compound	case	method	remark	quadrupole coupling C_Q of ¹⁷O [MHz]
glassy InGaZnO₄	O atom (bonded to 1 In, 1 Ga and 1 Zn; 3.04 Å from the defect) at interstitial H (charge -1; as H on metal; nearest metals Zn at 1.7 Å, In at 1.9 Å, Zn at 2.6 Å, Zn at 3.4 Å and Ga at 3.4 Å)	LAK on r2SCAN geometries	such values missed their lab check; a learned potential made the glass; usually not the lowest form at this charge	3.40